Simulation summary

1. PbFCl-type BaFCl, (100) face, 10.9 Å film: HSE06 ionisation energy 6.91 eV
2. Sn2NiF6 (P-3, #147), (10-10) face, 10.1 Å film: PBEsol ionisation energy 5.50 eV
3. PdTl2Br2Cl4 (I4/mmm, #139), (100) face, 13.9 Å film: HSE06 ionisation energy 7.68 eV
4. Ag2InBS4 (I-4, #82), (100) face, 11.1 Å film: HISS ionisation energy 5.97 eV
5. Li2UN2 (P-3m1, #164), (11-20) face, 3.4 Å film: HSE06 ionisation energy 2.42 eV
6. Mo2S3Te (Pmc21, #26), 2D sheet, 2 layers: LDA (remark: doubtful) ionisation energy 5.94 eV
7. Tl2Cu2SnSe4 (Fmm2, #42), (110) face, 16.0 Å film: r2SCAN ionisation energy 5.26 eV
8. SnZnTe2, neutral Te vacancy (next to 3 Sn) in a sheet, 36-atom cell: r2SCAN (remark: doubtful) ionisation energy 5.55 eV
9. Mg2Zn3SSe4 (R3m, #160), (11-20) face, 4.0 Å film: PBEsol ionisation energy 5.89 eV
10. Ga5As4Sb (I-4m2), (100) surface, 6.1 Å film: r2SCAN ionisation energy 4.92 eV
11. LaLuO3 (P3m1, #156), (11-20) face, 3.7 Å film: SCAN ionisation energy 4.70 eV
12. ZrTeSe4 (C2/m, #12), 2D sheet, 2 layers: rVV10 ionisation energy 5.73 eV
13. SrCaNCl (R3m), (11-20) surface, 11.2 Å film: LDA ionisation energy 3.13 eV
14. Rb2ZrCl4Br2 (C2/m, #12), (010) face, 14.5 Å film: HSEsol ionisation energy 7.82 eV
15. Hf2TiO6 (P42/mnm, #136), (001) face, 18.7 Å film: PBEsol ionisation energy 4.90 eV
16. scheelite-type CsTcO4, (001) face, 3.5 Å film: PBEsol ionisation energy 7.45 eV
17. LaRhPF (P4/nmm, #129), (100) face, 9.7 Å film: PBEsol ionisation energy 3.83 eV
18. Hg2Zn2STe3 (Cm, #8), (010) face, 8.7 Å film: r2SCAN+D4 ionisation energy 5.53 eV
19. Sn2S3Se (Cm, #8), 2D sheet, 2 layers: LDA (remark: doubtful) ionisation energy 6.64 eV
20. SrTcO3, (110) slab, about 10 Å thick (on the ordered crystal's own axes): WC ionisation energy 3.37 eV
21. Cs2MoO2S2 (C2/c, #15), (001) face, 4.4 Å film: PBEsol ionisation energy 5.39 eV
22. SrVZnF6 (P312, #149), (11-20) face, 10.8 Å film: PBEsol ionisation energy 3.37 eV
23. SrNiF6 (R-3m, #166), (11-20) face, 10.7 Å film: HISS ionisation energy 11.81 eV
24. BaNCOI (Pnma, #62), (001) face, 11.8 Å film: PBEsol ionisation energy 5.68 eV